| Formula | Space group | Theory | Colour CIELAB (L*) | Colour CIELAB (a*) | Colour CIELAB (b*) | Colour CIELAB (C*) |
|---|---|---|---|---|---|---|
| La-Ni-Pt compound LaNi4Pt | Cmmm | r2SCAN | 81 | 1 | 2 | 2 |